DFT-HSE06 gives the Si vacancy (V_Si) near the SiO2/4H-SiC(11-20) interface (5.3 Å into the 4H-SiC from interface 1, at a site bonded to 4 C) (remark: one site in one model; one charge is only metastable; this method missed its lab check) a vertical transition level for charge -3 to -4 above the VBM of 4H-SiC of 3.70 eV, a Franck-Condon shift in the final state of the -3 → -4 charge transition of 0.41 eV, a vertical transition level for charge -4 to -3 above the VBM of 4H-SiC of 2.91 eV, a Franck-Condon shift in the final state of the -4 → -3 charge transition of 0.39 eV and a ΔQ (-3/-4) of 0.8 amu^½ Å.